{"compound": "Co4NbB2", "space_group": "Cmmm", "system": "spin-polarized, FM", "method": "r2SCAN meta-GGA", "net moment [μB per atom]": 0.76}
{"compound": "AlNi2Pt3", "space_group": "Cmmm", "method": "HISS", "net moment [μB per atom]": 0.33}
{"compound": "Ru12FeMn3", "space_group": "Im-3m", "method": "DFT (PBEsol)", "remark": "doubtful", "net moment [μB per atom]": 0.29}
{"compound": "MnScO3", "space_group": "P21/c", "method": "HSE06 hybrid DFT", "remark": "not the ground state", "net moment [μB per atom]": 0.80}
{"compound": "CrFeNi6", "space_group": "P4/mmm", "method": "r2SCAN meta-GGA", "net moment [μB per atom]": 1.13}
{"compound": "PdPt2Co", "space_group": "P4/mmm", "method": "r2SCAN meta-GGA", "net moment [μB per atom]": 0.77}
{"compound": "FeCuS2", "space_group": "I-4", "system": "uniaxially strained by +4.5% along [001], zero transverse strain", "method": "optB88-vdW", "net moment [μB per atom]": 0.00}
{"compound": "CoPbF4", "space_group": "C2/m", "method": "optPBE-vdW", "net moment [μB per atom]": 0.50}